First-principles data

Compound  Symmetry  Case  Theory  Remark  Result  measured
Pt2B(10-10) surface  P6_3/mmc  5.1 Å film  GGA-PBE  -  DOS within ~0.2 eV of EF 0.468 states/eV per atom  -
NiSi  -  (001) film, about 8 Å thick, with Ge for the outermost Si  LDA  -  DOS within ~0.2 eV of EF 0.405 states/eV per atom  -
Au3Li(111) surface  Pm-3m  4.6 Å film  LDA  doubtful  DOS within ~0.2 eV of EF 0.259 states/eV per atom  -
Ag2Cu  -  (0001) surface slab, about 13 Å thick ({111} on the underlying cubic axes)  GGA-PBEsol  -  DOS within ~0.2 eV of EF 0.283 states/eV per atom  -
TaW  Cmmm  -  r²SCAN  -  DOS within ~0.2 eV of EF 0.759 states/eV per atom; average electron speed at the Fermi level 6.274 10⁵ m/s  -
Cd  I4/mmm  (001) surface, 7.2 Å film  GGA-PBEsol  -  DOS within ~0.2 eV of EF 0.445 states/eV per atom  -
2H-NbS2  P63/mmc  -  PBE+SOC  -  DOS within ~0.2 eV of EF 0.864 states/eV per atom  -
TiCo2Al(110) surface  P4/mmm  6.2 Å film  GGA-PBEsol  -  DOS within ~0.2 eV of EF 0.578 states/eV per atom  -
ZrGa2-type TiAl2(010) surface  -  12.2 Å film  GGA-PBEsol  -  DOS within ~0.2 eV of EF 0.467 states/eV per atom  -
Ta5Nb(100) surface  P2/m  11.4 Å film  GGA-PBEsol  -  DOS within ~0.2 eV of EF 1.110 states/eV per atom  -
L12 ZrIr3(111) surface  -  13.8 Å film  rev-vdW-DF2  -  DOS within ~0.2 eV of EF 0.964 states/eV per atom  -
Pd2SeTe(11-20) surface  P-6m2  8.1 Å film  LDA  -  DOS within ~0.2 eV of EF 0.570 states/eV per atom  -
LaAu2  P6/mmm  -  r²SCAN  -  DOS within ~0.2 eV of EF 0.755 states/eV per atom; average electron speed at the Fermi level 4.859 10⁵ m/s  -
δ-titanium mononitride(110) surface  -  10.4 Å film  GGA-PBEsol  -  DOS within ~0.2 eV of EF 0.451 states/eV per atom  -
B1 zirconium monocarbide(110) surface  -  6.7 Å film  GGA-PBE  -  DOS within ~0.2 eV of EF 0.280 states/eV per atom  -
TiNbSi2(100) surface  Immm  5.4 Å film  GGA-PBE  -  DOS within ~0.2 eV of EF 0.897 states/eV per atom  -
L10 NiFe  P4/mmm  -  GGA-PBE  -  DOS within ~0.2 eV of EF 0.632 states/eV per atom; average electron speed at the Fermi level 4.527 10⁵ m/s; spin polarization near the Fermi level -46.94 %; largest single-site spin moment (m_max) 2.652 Bohr magnetons  Fe0.5Ni0.5 (alloy, Fm-3m): ordered moment = 2.54 μB (single crystal, for Fe, 300 K, disordered, neutron scattering)
PtCuAl4  R-3m  (11-20) surface, 6.2 Å film  GGA-PBE  -  DOS within ~0.2 eV of EF 0.418 states/eV per atom  -
NbTiO4(100) surface  I-4m2  7.8 Å film  GGA-PBE  doubtful  DOS within ~0.2 eV of EF 0.174 states/eV per atom  -
NbSSe  R3m  freestanding sheet, 1 layer  optB88-vdW  -  DOS within ~0.2 eV of EF 0.924 states/eV per atom  -
NiTeSe  P3m1  (11-20) surface, 9.3 Å film  GGA-PBEsol  -  DOS within ~0.2 eV of EF 0.514 states/eV per atom  -
TaGeSi(001) surface  C2  13.3 Å film  GGA-PBEsol  -  DOS within ~0.2 eV of EF 0.538 states/eV per atom  -
Mg3La(110) surface  Fm-3m  10.5 Å film  PBE+D3  -  DOS within ~0.2 eV of EF 0.715 states/eV per atom  -
NbMo5(100) surface  P2/m  5.5 Å film  r²SCAN  -  DOS within ~0.2 eV of EF 1.075 states/eV per atom  -
TiSnS4  P2/m  freestanding sheet, 1 layer  LDA  -  DOS within ~0.2 eV of EF 0.166 states/eV per atom  -
Ti2Ag  I4/mmm  -  LDA  -  DOS within ~0.2 eV of EF 0.737 states/eV per atom; average electron speed at the Fermi level 3.303 10⁵ m/s  -
Nb3W2Mo(11-20) surface  P3m1  4.6 Å film  GGA-PBE  -  DOS within ~0.2 eV of EF 1.235 states/eV per atom  -
KCoMnAs2  I-4m2  (100) surface, 3.8 Å film  PW91  -  DOS within ~0.2 eV of EF 0.489 states/eV per atom; spin polarization near the Fermi level -53.06 %; largest single-site spin moment (m_max) 3.548 Bohr magnetons  -
CaGa2(11-20) surface  P6_3/mmc  9.0 Å film  r²SCAN  -  DOS within ~0.2 eV of EF 0.627 states/eV per atom  -
WMoSi4  Cmmm  (010) surface, 11.8 Å film  GGA-PBE  -  DOS within ~0.2 eV of EF 0.420 states/eV per atom  -
IrRu2NiGe2  P-4m2  -  GGA-PBE  -  DOS within ~0.2 eV of EF 1.267 states/eV per atom  -
CuO  P42/mmc  (101) surface, 7.5 Å film  GGA-PBEsol  -  DOS within ~0.2 eV of EF 0.696 states/eV per atom  -